hydroxylated α-cristobalite SiO2(101) (single silanols, 4.9 OH/nm²), band of the symmetric C-H stretch of CH3 bonded to O (2 modes per cell) at the reacting site after the step O-Hf(OMe)3* + H2O → O-Hf(OH)(OMe)2* + MeOH (earlier: Hf(OMe)4 monomer binds at O-H and loses OMe as MeOH), 1.6 nm² surface cell by r²SCAN+rVV10 (remark: the product may have lower forms) => mean bond distance of the stretching bonds 1.095 Å, bond-projected interatomic force constant in Cartesian coordinates 29.1 eV/Å²
gaseous SiMe3(dmp), name: (3-dimethylaminopropyl)trimethylsilane by G0W0@ωB97X-D3(BJ)//ωB97X-D3(BJ) (remark: not checked against measurements) => vertical ionization energy from occupied level 17 (counted from the HOMO, degenerate levels as one) 20.2 eV, vertical ionization energy from occupied level 18 (counted from the HOMO, degenerate levels as one) 21.9 eV, vertical ionization energy from occupied level 19 (counted from the HOMO, degenerate levels as one) 21.9 eV, vertical ionization energy from occupied level 20 (counted from the HOMO, degenerate levels as one) 22.8 eV, vertical ionization energy from occupied level 21 (counted from the HOMO, degenerate levels as one) 22.9 eV, vertical ionization energy from occupied level 22 (counted from the HOMO, degenerate levels as one) 24.5 eV
amorphous gallium zinc oxide with an atomic Ga:Zn ratio of 1:2, O atom (bonded to 1 Ga and 2 Zn; to 1 Ga and 3 Zn without the defect; 2.91 Å from the defect) at an O vacancy holding one H (charge -1; as H on metal; the missing O was bonded to 2 Ga and 1 Zn; nearest metals Zn at 1.8 Å, Ga at 1.9 Å, Ga at 2.1 Å, Zn at 2.7 Å and Ga at 3.4 Å) by r2SCAN (remark: such values missed their lab check; a learned potential made the glass; metals trap two of the electrons, and in HSE06 such forms are almost never as stable as charge +1; the sign means little, as η is near 1) => C_Q(¹⁷O) 3.29 MHz, η_Q 1
monoclinic hafnium(IV) oxide (space group P2_1/c), indium–lutetium defect pair (InHf–LuHf), M_tot = 0 μ_B at q = 0, M_tot = 1 μ_B at q = -1 by HSE06 (remark: one charge is never the lowest (negative U); the carrier changes its orbital on the way; one vibration describes it poorly; from an extrapolated curve; such barriers missed their lab check, and real ones can be far lower) => classical activation energy for electron capture at charge 0, from the CC diagram 0.00 eV, Marcus-theory energy barrier to electron capture, initial charge 0 0.02 eV
bare (0001) surface of θ-TaN ending in an Ta layer, ordered monolayer of the phosphonic acid C4H11O3P (R-PO(OH)2 → RPO3H* + ½ H2, R = butyl), coverage 3.36 molecules nm⁻², 1 per surface cell by r²SCAN+rVV10 on rev-vdW-DF2 geometries (remark: this kind of calculation missed its lab check; such changes were mostly too negative; a packing that reacted further is lower, so the layer may not last) => coating-induced work function change -3.11 eV
RhAl (rhodium aluminide) (space group Pm-3m), vacancy-mediated migration of chromium, Al-site substitutional–vacancy pair, vacancy also on the Al site by optB86b-vdW on r²SCAN geometries (remark: the same calculation in r2SCAN missed its lab check) => activation energy for diffusion with a frozen-in vacancy concentration 2.88 eV
regular Si-Si bond + 2 H, near the SiO2/Si0.75Ge0.25(001) interface (Si0.75Ge0.25 strained to Si), Si0.75Ge0.25 side of interface 1, d = 1.5 Å by r2SCAN (remark: one site in one model; includes a wider rearrangement of the stack; its depth differs with its charge; not checked against measurements) => E_b relative to 2 free H atoms (positive if bound), at fixed charge q = 0 4.07 eV, energy gained on binding 2 isolated hydrogen atoms, Fermi level at the VBM of Si0.75Ge0.25 4.07 eV, binding energy of 2 H atoms with respect to free atoms, positive for bound, Fermi level at the middle of the Si0.75Ge0.25 band gap 4.07 eV, energy released on binding 2 free H atoms, E_F = E_CBM of Si0.75Ge0.25 4.07 eV
thermal ALD of Ru on Ru(10-11) using Ru(dmbd)(CO)3 and O2, doses: 10 Pa for 2 s then 100 Pa for 10 s, with 5 s purges, dmbd: 2,3-dimethylbutadiene by a mean-field microkinetic model on rev-vdW-DF2 (worse than guessing on published processes) (remark: this model missed its lab check; the precursor already loosens a ligand as it lands; the model has no sink for the precursor's carbon, so any that stays limits growth; no sign that the precursor is stable; saturation is unsure, as dense layers rebuild the surface; rests on which adsorbates are assumed to crowd each other; the precursor may go on decomposing, so the real window may end far lower; the film may be impure) => maximum ALD window temperature in a 50–400 °C scan 400 °C
amorphous 1:3:6 indium-gallium-zinc oxide, Zn atom (bonded to 4 O; 2.49 Å from the defect) at interstitial H (charge -1; as a hydroxyl; nearest metals Zn at 2.5 Å, Zn at 2.6 Å, In at 2.7 Å, In at 2.8 Å and In at 3.1 Å) by r2SCAN (remark: not checked against measurements; a learned potential made the glass; metals trap two of the electrons, and in HSE06 such forms are almost never as stable as charge +1; without the cell's charged background, about 0.2 eV higher per unit of positive charge; with the core hole its sign may differ) => ΔE_B(Zn 1s, initial state) with respect to the pristine-film Zn average 0.18 eV, initial-state Zn 1s core-level binding energy shift relative to the same atom in the defect-free structure -0.16 eV
4H-carborundum, boron–fluorine defect pair (BSi–FC), 4H polytype, charge +1, spin 1/2, on the hexagonal site of Si and the quasi-cubic site of C, about C1 symmetry, nucleus: Si with 3 C at 1.84 to 1.85 Å, with the most spin by HSE06 (remark: this charge is never the stable one) => Voronoi atomic spin population ρ 0.411 electrons, s-projected spin magnetization within the atom's PAW sphere 0.032 electrons, N_p↑ − N_p↓ in the atom's PAW sphere 0.177 electrons
Al4Sb3As (space group P-43m), rhodium substituting for aluminum (RhAl), atomically ordered alloy by HSE06 (remark: a lower state may be missing) => zero-phonon transition energy for hole capture by the q = -1 defect 0.93 eV, relaxation energy for hole capture in charge state -1 0.12 eV, mean energy of the phonons coupled to hole capture by a centre of charge -1 30 meV, classical nonradiative hole-trapping barrier (defect charge -1 before capture) 1.29 eV, emission peak energy for radiative hole capture in charge state -1 0.80 eV, emission linewidth at 300 K for hole capture by the -1 charge state 0.20 eV
indium gallium arsenide InGaAs2, recoiling Ga atom, CuAu-ordered ZB, knock-on atom with 4 As neighbours, 144-atom box at 0 K, near-[100] recoil (≈3° off), 51° off the nearest bond, undeflected path passing 1.9 Å from the As atom 4.5 Å ahead by r²SCAN molecular dynamics (remark: not checked against measurements; from the kinematics of one head-on collision with a free atom) => E_min of Xe ions to transfer E_d (any surviving defect) 18.1 eV, threshold electron energy for any lasting knock-on damage 380 keV
amorphous 10:1:1 indium-gallium-zinc oxide, In atom (with a share of the trapped electrons; neighbours O at 2.15, 2.20, 2.28 and 2.33 Å; nearest metal Ga at 2.78 Å; 1.67 Å from the defect) at an O vacancy (charge 0; the missing O was bonded to 2 In and 1 Ga; nearest metals In at 1.7 Å, Ga at 1.8 Å, In at 2.6 Å, Zn at 3.7 Å and Ga at 3.8 Å) by HSE06 ΔSCF on r²SCAN geometries (remark: not checked against measurements; a learned potential made the glass) => In 3d BE shift vs. mean In BE of the defect-free film 0.26 eV
a shorted capacitor of wurtzite ZnO (0001) between W-ended WN(0001) electrodes, 8 cation planes thick, NiAs-type WN strained to fit the film, single domain by HSE06 band edges on the r²SCAN+rVV10 line-up (remark: this method missed its lab check; an interface reacted; carriers spilled into the film in r2SCAN+rVV10, so barriers and fields reflect a pinned band edge, not the interface) => conduction-band offset from the electrode Fermi level (P away from the interface) 0.66 eV, E_C − E_F at the interface that the polarisation points towards -0.89 eV, hole injection barrier at the electrode from which the polarization points away 1.90 eV, depth of the valence-band maximum below the electrode Fermi level (P toward the interface) 3.45 eV
decomposition of adsorbed Ru(CO)2 to adsorbed Ru(CO) and adsorbed CO on Al/Ru-terminated RuAl(110) by harmonic transition-state theory on optB88-vdW//rev-vdW-DF2 (remark: the same calculation in rev-vdW-DF2 missed its lab check on barriers) => base-10 logarithm of the forward reaction rate constant in s⁻¹ at 200 °C 10.0, base-10 logarithm of the forward reaction rate constant in s⁻¹ at 300 °C 10.6, base-10 logarithm of the forward reaction rate constant in s⁻¹ at 400 °C 11.0, log10 of the reverse rate constant in s⁻¹ at 300 °C, per site at unit coverages 12.1
Ge (germanium), chromium substitutional (CrGe), at the measured lattice, charge 0, spin 1, about Td symmetry, nucleus: Cr with 4 Ge at 2.47 to 2.48 Å, part of the defect and with the most spin by r²SCAN on HSE06 geometries (remark: not checked against measurements; may be spin-contaminated) => ⁵³Cr quadrupolar coupling constant C_Q 0.00 MHz